DFT results

[HSEsol] CuScSe₂, slab model of the (110) surface, approximately 11 Å thick, indexed in the unit cell of the ordered structure: EA = 4.02 eV
[r2SCAN+rVV10] PtNi in C2/m, neutral Vac_Pt (next to 8 Ni and 4 Pt), simulation box of 32 atoms: density of states N(E) averaged over approximately E_F ± 0.4 eV = 1.032 states/eV per atom, DOS spin polarization near E_F = -52.59 %, total spin moment per cell = 18.44 μB, max. atomic spin moment m_s = 0.986 μB